| crystal | system | functional | remark | formation energy at the most stable site (charge +1) [eV] | formation energy at the most stable site (charge -1, counting only the hydride at -1) [eV] | formation energy at the most stable site (charge -1, as a hydroxyl beside two trapped electrons) [eV] |
|---|---|---|---|---|---|---|
| interstitial H in amorphous In-Ga oxide (In:Ga = 1:2) | 180-atom sample no. 6, Fermi level at the conduction band minimum, against ½H2 | DFT-r2SCAN | a learned potential made the glass; not checked against measurements | -0.90 | 0.65 | 0.23 |